Formula  Symmetry  Case  Functional  Remark  Result
SnPtSSe3  Pm  two-dimensional (2D) nanosheet, 1-layer  rev-vdW-DF2  doubtful  ionization potential 5.52 eV
LaBi2Pb  P4/mmm  -  DFT-PBEsol  -  volume 29.9 Å³ per atom
RuSbS  P2_1/c  -  DFT-PBEsol  -  shortest distance between two atoms 2.309 Å
AsP  R3m  (11-20) surface, 10.9 Å film  DFT-PBEsol  -  surface energy 0.71 J/m²